Simulation summary

formula  symmetry  functional  mean on-site force constant Φ_ii of Sr [N/m]  mean on-site force constant Φ_ii of Sb [N/m]  mean on-site force constant Φ_ii of F [N/m]
SrSbF5  P21/c  r²SCAN  115  343  101